Calculated properties

Si3Ge (P-4m2) doped with oxygen to 7.5×10²⁰ cm⁻³ (6.25% of the germanium sites), ordered alloy, periodic array of neutral dopants, at the undoped r2SCAN lattice, site symmetry mm2 | DFT-r2SCAN (remark: not checked against measurements) | lattice strain along c if the cell were freed: 0.900 % | lattice strain perpendicular to c if the cell were freed: -0.941 % | linear lattice strain per dopant density: -4.34 Å³ | theoretical change in the band gap from the dopants' lattice strain alone: -0.115 eV